{"formula": "hydroxylated monoclinic ZrO2(-111), with 4.5 bridging OH per nm², carrying the product of O-H* + Ru(cymene)(chd) → O-Ru(cymene)(chd·H)*", "case": "reaction Ru(cymene)(chd·H)* + H2 → Ru(chd·H)(H2)* + cymene (with the co-reactant's H-H bond parted), 1.33 nm² cell", "xc": "r2SCAN+rVV10", "remark": "the saddle covers only part of the step", "Bader charge of the reacting Ru atom at the transition state [e]": 0.92}
{"formula": "non-crystalline HfO2 with 6.7 surface OH groups per square nanometer", "case": "reaction Hf(NMe2)4 → HfC8H24N4(H)* (in which the surface's O-H bond parts, with what it took from the surface in brackets; Hf(NMe2)4 = tetrakis(dimethylamido)hafnium) at a full inhibitor layer of butyltrihydroxysilane (bound by Si(nBu)(OH)3 + OH* → SiC4H11O3* + H2O; 4.2 per nm²), 1.19 nm² periodic slab model", "xc": "r2SCAN+rVV10", "remark": "not checked against measurements; from a constrained structure, not a true saddle; one patch of a glass that a learned potential made; the reference layer relaxed to a lower form; the top may be a constrained point on the way into the layer", "transition-state energy (relative to the separated reactants) [eV]": 0.15}